Computed values

crystal  space group  case  method  remark  result
Ta-Nb-Mo compound TaNbMo2  P4/mmm  W atom occupying a Mo lattice site, W doping level: 6.25%  r2SCAN+SOC  -  DOS near EF (about ±0.4 eV) 0.675 states/eV per atom
Ag-In-Sn compound Ag14InSn  P4/mmm  -  r2SCAN  -  DOS near EF (about ±0.4 eV) 0.277 states/eV per atom
La-Ni-Cu-Ga compound LaNiCuGa  R3m  Au atom occupying a Ni lattice site, 1 out of 8  OFR2  -  DOS near EF (about ±0.4 eV) 0.720 states/eV per atom
Hf-Ni-Sn compound Hf4NiSn  P4/mcc  Ge atom occupying a Sn lattice site, 1 out of 4  BEEF-vdW  -  DOS near EF (about ±0.4 eV) 1.053 states/eV per atom
manganese (Mn)  P6_3/mmc  neutral Mn self-interstitial, periodic cell with 36 atoms  PBEsol  -  DOS near EF (about ±0.4 eV) 1.241 states/eV per atom
1T-vanadium diselenide  -  S atom occupying a Se lattice site, 1 out of 18  HSE06+D3(BJ)  doubtful: the cells may differ in a second way, such as a distortion that only some of them made, so their differences needn't come from the stated change  DOS near EF (about ±0.4 eV) 0.184 states/eV per atom; spin polarization P close to the Fermi level 28.71 %; net spin magnetic moment per cell 10.3 μ_B; maximum spin magnetic moment on a single atom 1.448 μ_B
molybdenum phosphide (MoP)  P3m1  Mg atom occupying a Mo lattice site, 1 out of 18  HSE06  -  DOS near EF (about ±0.4 eV) 0.310 states/eV per atom
Sc-Ru-Cu-Ga compound Sc4RuCu2Ga  R-3m  -  HSE06  -  DOS near EF (about ±0.4 eV) 0.456 states/eV per atom
Cu3AsS4  I-42m  Ge substituting for Cu (site 1 of 2), 1 in 12  r2SCAN  -  DOS near EF (about ±0.4 eV) 0.284 states/eV per atom
FeCoNiB3 (iron cobalt nickel boride)  Cm  Cu atom occupying a Ni lattice site (site 2 of 2), 1 out of 6  optB86b-vdW  -  DOS near EF (about ±0.4 eV) 0.503 states/eV per atom; spin polarization P close to the Fermi level -8.72 %; net spin magnetic moment per cell 5.126 μ_B; maximum spin magnetic moment on a single atom 1.011 μ_B
La-Au-Cu compound La2AuCu2  P4/mbm  Zn atom occupying a Cu lattice site, 1 out of 12  PBEsol  -  DOS near EF (about ±0.4 eV) 0.823 states/eV per atom
Au2SeSO8  P-4  -  PBEsol  doubtful: the average over energy may be far from the value at the Fermi level itself, and can even change the other way  DOS near EF (about ±0.4 eV) 0.442 states/eV per atom
Pd-Ni compound PdNi7  Fm-3m  neutral Ni-on-Pd antisite, periodic cell with 32 atoms  HSE06  doubtful: the run may have ended in a false, metastable or unconverged electronic or spin state  DOS near EF (about ±0.4 eV) 0.330 states/eV per atom; spin polarization P close to the Fermi level -44.91 %; net spin magnetic moment per cell 26.88 μ_B; maximum spin magnetic moment on a single atom 1.152 μ_B
Ta-W compound Ta5W3  Im-3m  -  HSE06  -  DOS near EF (about ±0.4 eV) 0.795 states/eV per atom; highest Γ-point phonon frequency of the simulation cell 195.8 cm^-1
SrNiAl2  R3m  Ag substituting for Ni, 25% Ag  MS-PBEl  -  DOS near EF (about ±0.4 eV) 0.538 states/eV per atom
Sc-Co-In compound ScCo2In  P4/mmm  -  r2SCAN+SOC  -  DOS near EF (about ±0.4 eV) 0.440 states/eV per atom
MnFeCo3NiPd2  C2/m  -  PBEsol  -  DOS near EF (about ±0.4 eV) 1.124 states/eV per atom; spin polarization P close to the Fermi level -28.08 %; maximum spin magnetic moment on a single atom 3.109 μ_B; enthalpy of mixing ΔH_mix from the C2/m end members MnFeCo3Ni3 and MnFeCo3Pd3 11.14 meV/atom
Y-Ru-Zn compound YRuZn2  I4/mmm  neutral Y-on-Zn antisite, periodic cell with 32 atoms  WC  -  DOS near EF (about ±0.4 eV) 0.412 states/eV per atom
Sr-Ir-Ga-Sn compound SrIr2GaSn  Cmme  Bi atom occupying a Sn lattice site, 1 out of 6  r2SCAN+SOC  -  DOS near EF (about ±0.4 eV) 0.447 states/eV per atom
Cu3BiTe4 (copper bismuth telluride)  Fmm2  -  mBEEF  -  DOS near EF (about ±0.4 eV) 0.521 states/eV per atom
rock-salt indium phosphide  Fm-3m  Ge atom occupying a P lattice site, 1 out of 16  AM05  -  DOS near EF (about ±0.4 eV) 0.497 states/eV per atom
Sr3BiO6  R-3  neutral Sr vacancy, 40-atom cell  r2SCAN  -  DOS near EF (about ±0.4 eV) 1.044 states/eV per atom
Ca-Au-Zn compound Ca2Au3Zn6  P-62m  -  PBEsol  doubtful  DOS near EF (about ±0.4 eV) 0.370 states/eV per atom
V2TiMoS8  Pmm2  Pb substituting for V (site 2 of 2), 1 in 4  HSE06+D3(BJ)  -  DOS near EF (about ±0.4 eV) 0.230 states/eV per atom; spin polarization P close to the Fermi level 24.50 %; net spin magnetic moment per cell 2.608 μ_B; maximum spin magnetic moment on a single atom 1.152 μ_B